Calculated properties

r2SCAN+rVV10 run on Rh2Ba6IBr3 (No. 12) finished: average Bader volume per Ba atom = 30.8 Å3, average Bader volume per Rh atom = 40.6 Å3, average Bader volume per I atom = 47.9 Å3, average Bader volume per Br atom = 42.7 Å3
r2SCAN+rVV10 run on BiAsS3 (No. 62) finished: average Bader volume per Bi atom = 22.5 Å3, average Bader volume per As atom = 19.9 Å3, average Bader volume per S atom = 27.2 Å3
DFT-r2SCAN run on Pt2Rh3Mo3 (No. 47) finished: average Bader volume per Mo atom = 13.0 Å3, average Bader volume per Rh atom = 14.6 Å3, average Bader volume per Pt atom = 17.1 Å3
DFT-r2SCAN run on CuSrLiF6 (No. 149) finished: average Bader volume per Li atom = 2.9 Å3, average Bader volume per Sr atom = 17.5 Å3, average Bader volume per Cu atom = 7.0 Å3, average Bader volume per F atom = 15.0 Å3
DFT-r2SCAN run on GaBeFeV (No. 216) finished: average Bader volume per V atom = 10.8 Å3, average Bader volume per Fe atom = 13.9 Å3, average Bader volume per Be atom = 4.2 Å3, average Bader volume per Ga atom = 16.0 Å3
DFT-r2SCAN run on Zn6Ag2Pd (No. 189) finished: average Bader volume per Pd atom = 17.4 Å3, average Bader volume per Ag atom = 17.9 Å3, average Bader volume per Zn atom = 13.6 Å3
r2SCAN+rVV10 run on Tm2PrK3Te6 (No. 12) finished: average Bader volume per K atom = 22.3 Å3, average Bader volume per Pr atom = 22.0 Å3, average Bader volume per Tm atom = 16.8 Å3, average Bader volume per Te atom = 49.9 Å3
DFT-r2SCAN run on Zn3AuNi2Hf3 (No. 189) finished: average Bader volume per Hf atom = 14.2 Å3, average Bader volume per Ni atom = 17.6 Å3, average Bader volume per Au atom = 21.8 Å3, average Bader volume per Zn atom = 14.7 Å3
DFT-r2SCAN run on MoNb3Ta4 (No. 123) finished: average Bader volume per Ta atom = 18.0 Å3, average Bader volume per Nb atom = 17.1 Å3, average Bader volume per Mo atom = 18.3 Å3
r2SCAN+rVV10 run on GdCeH2Br4 (No. 187) finished: average Bader volume per Ce atom = 18.8 Å3, average Bader volume per Gd atom = 16.2 Å3, average Bader volume per H atom = 7.8 Å3, average Bader volume per Br atom = 34.4 Å3
r2SCAN+rVV10 run on Pb4GeS5 (No. 79) finished: average Bader volume per Pb atom = 24.2 Å3, average Bader volume per Ge atom = 19.2 Å3, average Bader volume per S atom = 27.3 Å3
DFT-r2SCAN run on ZnS polytype 54R finished: average Bader volume per Zn atom = 13.1 Å3, average Bader volume per S atom = 26.0 Å3
DFT-r2SCAN run on half-Heusler NiMnAs finished: average Bader volume per Mn atom = 11.6 Å3, average Bader volume per Ni atom = 12.7 Å3, average Bader volume per As atom = 19.8 Å3
DFT-r2SCAN run on Ga2RuCo (No. 123) finished: average Bader volume per Co atom = 12.2 Å3, average Bader volume per Ru atom = 15.9 Å3, average Bader volume per Ga atom = 11.2 Å3
DFT-r2SCAN run on La2CaS2F4 (No. 139) finished: average Bader volume per Ca atom = 11.6 Å3, average Bader volume per La atom = 18.7 Å3, average Bader volume per S atom = 25.9 Å3, average Bader volume per F atom = 13.6 Å3
DFT-r2SCAN run on InRhDy (No. 189) finished: average Bader volume per Dy atom = 16.9 Å3, average Bader volume per Rh atom = 24.4 Å3, average Bader volume per In atom = 21.5 Å3
r2SCAN+rVV10 run on Fr2KInSb2 (Ibam) finished: average Bader volume per Fr atom = 49.4 Å3, average Bader volume per K atom = 22.4 Å3, average Bader volume per In atom = 26.0 Å3, average Bader volume per Sb atom = 54.4 Å3
DFT-r2SCAN run on GaCu5La6 (No. 65) finished: average Bader volume per La atom = 24.2 Å3, average Bader volume per Cu atom = 24.6 Å3, average Bader volume per Ga atom = 27.6 Å3
DFT-r2SCAN run on LiBa3TaO6 (R-3c) finished: average Bader volume per Li atom = 3.8 Å3, average Bader volume per Ba atom = 23.7 Å3, average Bader volume per Ta atom = 8.9 Å3, average Bader volume per O atom = 15.6 Å3
DFT-r2SCAN run on CoCe8S17 (No. 12) finished: average Bader volume per Ce atom = 18.1 Å3, average Bader volume per Co atom = 9.6 Å3, average Bader volume per S atom = 25.1 Å3
DFT-r2SCAN run on Al2Rh2NiCrTi2 (No. 115) finished: average Bader volume per Ti atom = 9.4 Å3, average Bader volume per Cr atom = 13.9 Å3, average Bader volume per Ni atom = 15.3 Å3, average Bader volume per Rh atom = 23.1 Å3, average Bader volume per Al atom = 7.4 Å3
DFT-r2SCAN run on AlZn4Sc5 (No. 123) finished: average Bader volume per Sc atom = 12.4 Å3, average Bader volume per Zn atom = 24.5 Å3, average Bader volume per Al atom = 26.6 Å3
DFT-r2SCAN run on Pt3Ba8Si43 (No. 155) finished: average Bader volume per Ba atom = 25.6 Å3, average Bader volume per Pt atom = 27.3 Å3, average Bader volume per Si atom = 19.4 Å3
DFT-r2SCAN run on Co3Sn2S2 (R-3m) finished: average Bader volume per Co atom = 11.5 Å3, average Bader volume per Sn atom = 18.5 Å3, average Bader volume per S atom = 18.1 Å3
DFT-r2SCAN run on IrNb5 (No. 65) finished: average Bader volume per Nb atom = 16.0 Å3, average Bader volume per Ir atom = 23.1 Å3
DFT-r2SCAN run on Ag5Mg6 (No. 71) finished: average Bader volume per Mg atom = 7.2 Å3, average Bader volume per Ag atom = 33.6 Å3
DFT-r2SCAN run on TiCr2Na3Se6 (No. 12) finished: average Bader volume per Na atom = 9.4 Å3, average Bader volume per Cr atom = 10.9 Å3, average Bader volume per Ti atom = 10.7 Å3, average Bader volume per Se atom = 32.0 Å3
DFT-r2SCAN run on Ca2PdZn3Ga4 (P-4m2) finished: average Bader volume per Ca atom = 14.4 Å3, average Bader volume per Pd atom = 22.6 Å3, average Bader volume per Zn atom = 18.6 Å3, average Bader volume per Ga atom = 20.2 Å3
r2SCAN+U run on NiSrBaF6 (No. 163) finished: average Bader volume per Ba atom = 26.7 Å3, average Bader volume per Sr atom = 17.4 Å3, average Bader volume per Ni atom = 8.9 Å3, average Bader volume per F atom = 17.3 Å3
DFT-r2SCAN run on Cu4CoSc5 (No. 123) finished: average Bader volume per Sc atom = 11.4 Å3, average Bader volume per Co atom = 21.4 Å3, average Bader volume per Cu atom = 22.1 Å3
r2SCAN+rVV10 run on C8H17NO2 (No. 4) finished: average Bader volume per C atom = 7.8 Å3, average Bader volume per H atom = 5.9 Å3, average Bader volume per O atom = 17.2 Å3, average Bader volume per N atom = 10.0 Å3
r2SCAN+rVV10 run on AlInSe3 (No. 36) finished: average Bader volume per In atom = 16.7 Å3, average Bader volume per Al atom = 6.5 Å3, average Bader volume per Se atom = 35.1 Å3